calcium gold aluminum silicide Ca3AuAl3Si2 (space group P-62m, #189) by r2SCAN -> plasma frequency 1.37 eV, rms Fermi velocity 3.26 ×10⁵ m/s, resistivity times mean free path 95.9 ×10⁻¹⁶ Ω m², lowest plasma frequency 1.26 eV, highest plasma frequency 1.42 eV, resistivity times mean free path along best axis 89.6 ×10⁻¹⁶ Ω m²
Pd-Au-Al compound PdAu8Al2 (space group C2/m, #12) by r2SCAN -> plasma frequency 6.56 eV, rms Fermi velocity 9.58 ×10⁵ m/s, resistivity times mean free path 11.4 ×10⁻¹⁶ Ω m², lowest plasma frequency 5.97 eV, highest plasma frequency 7.05 eV, resistivity times mean free path along best axis 10.2 ×10⁻¹⁶ Ω m²
barium phosphide Ba5P (space group C2/m, #12) by r2SCAN -> plasma frequency 1.46 eV, rms Fermi velocity 2.49 ×10⁵ m/s, resistivity times mean free path 62.2 ×10⁻¹⁶ Ω m², lowest plasma frequency 1.00 eV, highest plasma frequency 1.86 eV, resistivity times mean free path along best axis 39.2 ×10⁻¹⁶ Ω m²
La2Ni3Zn2 (space group C2/m) by r2SCAN -> plasma frequency 3.29 eV, rms Fermi velocity 3.59 ×10⁵ m/s, resistivity times mean free path 17.3 ×10⁻¹⁶ Ω m², lowest plasma frequency 2.78 eV, highest plasma frequency 3.73 eV, resistivity times mean free path along best axis 13.5 ×10⁻¹⁶ Ω m²
Mg-Au-Sn compound Mg3Au4Sn (space group Im-3m, #229) by r2SCAN -> plasma frequency 7.74 eV, rms Fermi velocity 12.2 ×10⁵ m/s, resistivity times mean free path 10.3 ×10⁻¹⁶ Ω m²
Hf-Zr-Rh compound HfZr2Rh (space group P4/mmm, #123) by r2SCAN -> plasma frequency 4.07 eV, rms Fermi velocity 3.49 ×10⁵ m/s, resistivity times mean free path 11.1 ×10⁻¹⁶ Ω m², lowest plasma frequency 3.80 eV, highest plasma frequency 4.20 eV, resistivity times mean free path along best axis 10.6 ×10⁻¹⁶ Ω m²
Th-Pt compound Th3Pt (space group Cmcm, #63) by r2SCAN -> plasma frequency 3.82 eV, rms Fermi velocity 3.86 ×10⁵ m/s, resistivity times mean free path 14.1 ×10⁻¹⁶ Ω m², lowest plasma frequency 3.50 eV, highest plasma frequency 4.21 eV, resistivity times mean free path along best axis 11.4 ×10⁻¹⁶ Ω m²
Y-Pt-Sn compound YPt4Sn12 (space group Im-3, #204) by r2SCAN -> plasma frequency 3.32 eV, rms Fermi velocity 4.80 ×10⁵ m/s, resistivity times mean free path 23.3 ×10⁻¹⁶ Ω m²
Pd-Cu compound Pd2Cu (space group I4/mmm, #139) by r2SCAN -> plasma frequency 6.26 eV, rms Fermi velocity 4.66 ×10⁵ m/s, resistivity times mean free path 7.73 ×10⁻¹⁶ Ω m², lowest plasma frequency 5.70 eV, highest plasma frequency 6.53 eV, resistivity times mean free path along best axis 6.86 ×10⁻¹⁶ Ω m²
Sc-Pt-Ga compound ScPt2Ga (space group Cmcm, #63) by r2SCAN -> plasma frequency 4.22 eV, rms Fermi velocity 4.86 ×10⁵ m/s, resistivity times mean free path 14.8 ×10⁻¹⁶ Ω m², lowest plasma frequency 3.26 eV, highest plasma frequency 4.85 eV, resistivity times mean free path along best axis 11.1 ×10⁻¹⁶ Ω m²
Zr-Rh-Pt-Al compound Zr3Rh2PtAl3 (space group P-62m, #189) by r2SCAN -> plasma frequency 3.58 eV, rms Fermi velocity 4.25 ×10⁵ m/s, resistivity times mean free path 18.0 ×10⁻¹⁶ Ω m², lowest plasma frequency 2.13 eV, highest plasma frequency 5.41 eV, resistivity times mean free path along best axis 8.46 ×10⁻¹⁶ Ω m²
Mg-Ti-Pd-Pt compound MgTiPdPt (space group F-43m, #216) by r2SCAN -> plasma frequency 4.56 eV, rms Fermi velocity 4.15 ×10⁵ m/s, resistivity times mean free path 10.0 ×10⁻¹⁶ Ω m²